Calculated properties

Formula & Case & Method & Remark & Result \\
\hline
a 2-atom Zn cluster on Ru(0001), with a quarter layer of O in hcp hollows (2×2) & lowest heaped or upright form & r²SCAN+rVV10 & the slab's magnetism may be an artefact & r_min(Zn-Zn) within the cluster 2.43 Å; shortest distance to a surface Ru atom 2.54 Å; net Bader charge of the cluster 0.45 e; Hirshfeld net spin population N↑ − N↓ of the cluster 0.0 μ_B; cluster adhesion energy referenced to the unrelaxed gas-phase cluster in its supported shape (positive means bound) 2.33 eV \\
Cu(111)-supported Zn4 cluster & lowest in energy among the flat-lying isomers & r²SCAN+rVV10 & - & r_min(Zn-Zn) within the cluster 2.59 Å; shortest distance to a surface Cu atom 2.40 Å; net Bader charge of the cluster 0.48 e; Hirshfeld net spin population N↑ − N↓ of the cluster 0.0 μ_B; cluster adhesion energy referenced to the unrelaxed gas-phase cluster in its supported shape (positive means bound) 5.88 eV \\
TaC(100)-supported Zn_2 cluster (bare support) & minimum-energy piled-up or vertical arrangement & r²SCAN+rVV10 & - & r_min(Zn-Zn) within the cluster 2.64 Å; shortest distance to a surface Ta atom 2.70 Å; net Bader charge of the cluster 0.08 e; Hirshfeld net spin population N↑ − N↓ of the cluster 0.0 μ_B; cluster adhesion energy referenced to the unrelaxed gas-phase cluster in its supported shape (positive means bound) 0.93 eV \\